Simulation summary

With r2SCAN, we obtain for EuLuPd2 in P4/mmm a reflectivity at 450 nm of 42 %, a reflectivity at 550 nm of 60 %, a reflectivity at 633 nm of 61 % and a reflectivity at 650 nm of 61 %.
With r2SCAN, we obtain for Sc3Zr in P21/m a net magnetic moment μ of 0.41 μB per atom.
With r²SCAN+U shifted to the HSE06 gap, we obtain for Co2Fe3O24P6Ti in R3 a long-wavelength limit of the optical refractive index n_∞ of 2.02, an electronic contribution to the dielectric constant of 4.08, a refractive index at 589 nm of 1.56, a long-wavelength birefringence of 0.125, an optical anisotropy Δn (589 nm) of 0.085 and a lowest photon energy with direct absorption coefficient α_dir ≥ 1 μm⁻¹ of 1.45 eV.
Calculations on Mg3MnTe4 in Pmn2_1 with r²SCAN+rVV10 yield a minimum manganese–tellurium bond distance d_min of 2.73 angstrom and a minimum magnesium–tellurium bond distance d_min of 2.78 angstrom.
With r2SCAN, we obtain for Mg2O4Pd in Imma a V/N of 10.9 Å³ per atom.
With r2SCAN, we obtain for Co3Fe in I4/mmm an average Bader charge of Fe of 0.28 e and an average Bader charge of Co of -0.09 e.
With r²SCAN+rVV10, we obtain for Sc3Te4 in Pbam a CIELAB lightness L* of 67, an a* coordinate in CIELAB color space of -4, a b* coordinate in CIELAB colour space of 1 and a CIELAB chroma of 4.
With r2SCAN, we obtain for Ca3In2La in Pmc2_1 an ε′(633 nm) of -5.7 and an imaginary dielectric function ε_2(633 nm) of 15.
With r2SCAN, we obtain for FO5Pr2Sb in P2_1/c (remark: 4f levels left out) a calculated minimum direct band gap of 4.61 eV, a calculated band gap including spin-orbit coupling of 4.56 eV and a calculated direct band gap with SOC of 4.61 eV.
Calculations on InNi2Ti in Fm-3m with r2SCAN yield a reflectance dip wavelength of 520 nm and a reflectance R(λ_dip) of 44 %.
Calculations on AgTa(AsO4)2 in P-3m1 with r2SCAN yield a V/N of 13.9 Å³ per atom.
Calculations on EuGe2InO7 in C2 with r2SCAN yield an O 2p orbital occupancy per atom of 5.0 and an oxygen 2p band centre (filled states only, valence band top at zero) of -2.29 eV.
With r²SCAN+rVV10, we obtain for CsNa2GdBr6 in R3 a V/N of 33.8 Å³ per atom.
With r²SCAN+rVV10, we obtain for C11H16Cl2HgN4 in P-1 a V/N of 10.1 Å³ per atom.
With r2SCAN, we obtain for MnPd5Sc2 in Pbam a minimum manganese–palladium bond distance d_min of 2.67 angstrom and a minimum scandium–palladium bond distance d_min of 2.75 angstrom.
With r²SCAN+rVV10, we obtain for Sr4SnTe5 in I4/mmm a mean Sr Bader volume of 20.4 Å^3, a mean Sn Bader volume of 28.0 Å^3 and a mean Te Bader volume of 50.3 Å^3.
Calculations on Ag2CaIn in Fm-3m with r2SCAN yield a formation enthalpy of -0.32 eV/atom.
Calculations on AlAu4Mg2Y in R-3m with r2SCAN yield a modulus of rigidity of 35.4 GPa, a Young's modulus of elasticity of 94.4 GPa, a Poisson ratio of 0.33, a ρ of 10.5 g/cc, a bulk modulus B of 91.6 GPa and a universal anisotropy index (5G_V/G_R + K_V/K_R − 6) of 1.0.
With r²SCAN+U, we obtain for MgMnSnF6 in P312 a net magnetic moment μ of 0.56 μB per atom.
With r²SCAN+U, we obtain for MnO6PdRu in C2/c a calculated minimum direct band gap of 0.49 eV.
Calculations on Mg4BiSbN in Cmcm with r2SCAN yield an electronic density of states at the Fermi level N(E_F) of 0.39 per eV per atom.
With r²SCAN+U, we obtain for La2FeGaO6 in P21/c a maximum integrated spin magnetization within an atomic sphere of 3.99 μB and a relative energy of the lowest-lying non-altermagnetic spin structure (lowest altermagnet taken as zero) of -0.8 meV per magnetic atom.
Calculations on Sc2Te4Zr in C2/m with r²SCAN+rVV10 yield a ρλ product along the least favorable axis of 79.8 ×10⁻¹⁶ Ω m².
Calculations on AgAl2Y in R-3m with r2SCAN yield an Y 4d PDOS at E_F (states/eV/Y atom) of 1.11, an Ag 4d PDOS at E_F (states/eV/Ag atom) of 0.073 and an Al 3p PDOS at E_F (states/eV/Al atom) of 0.30.
With r2SCAN, we obtain for Ni2RhW in Pmmn an interband part of Im ε(ω) at a photon energy of 3 eV of 31 and an interband part of Im ε(ω) at a photon energy of 5 eV of 9.0.
Calculations on AgBr6CsSe in P312 with r²SCAN+rVV10 yield a Cs 5p orbital occupancy per atom of 6.0, a cesium 5p band centre (filled states only, valence band top at zero) of -7.55 eV, an Ag 4d orbital occupancy per atom of 9.9, a silver 4d band centre (filled states only, valence band top at zero) of -1.94 eV, a Se 4p orbital occupancy per atom of 3.2 and a Br 4p orbital occupancy per atom of 5.4.
Calculations on LaRh2Sn4 in Pnma with r2SCAN yield a formation enthalpy of -0.68 eV/atom.
With r2SCAN, we obtain for Ba2CsH11Ni2 in I4/mmm a H 1s orbital occupancy per atom of 1.4 and a hydrogen 1s band centre (filled states only, valence band top at zero) of -4.01 eV.
Calculations on LaPt2Al4Si in P4/nmm with r2SCAN yield a plasma energy of 4.63 eV, a r.m.s. Fermi speed of 6.51 ×10⁵ m/s, a product of resistivity and mean free path of 15.6 ×10⁻¹⁶ Ω m², a minimum plasma energy ħω_p of 3.25 eV, a largest principal plasma frequency of 5.18 eV and a ρ × λ (best axis) of 12.6 ×10⁻¹⁶ Ω m².
With r2SCAN, we obtain for VPt5Ge in P4/mmm a V 3d PDOS at E_F (states/eV/V atom) of 0.66, a Pt 5d PDOS at E_F (states/eV/Pt atom) of 0.20, a Ge 4s PDOS at E_F (states/eV/Ge atom) of 0.013 and a Ge 4p PDOS at E_F (states/eV/Ge atom) of 0.084.
Calculations on AuMg3 in P6_3/mmc with r2SCAN (remark: metallic, and in good metals electrons carry most of the heat) yield a B/G of 1.95, a longitudinal speed of sound of 4.40 km/s, a shear sound velocity of 2.43 km/s, a v_m of 2.71 km/s, a Debye temperature T_D of 297 K and a minimum lattice contribution to the thermal conductivity of 0.70 W/m-K.
Calculations on N2O2S4 in P-1 with r²SCAN+rVV10 shifted to the HSE06 gap yield a long-wavelength limit of the optical refractive index n_∞ of 2.07, an electronic contribution to the dielectric constant of 4.30, a refractive index at 589 nm of 2.21, a long-wavelength birefringence of 0.759, an optical anisotropy Δn (589 nm) of 0.967 and a ν_d of 8.8.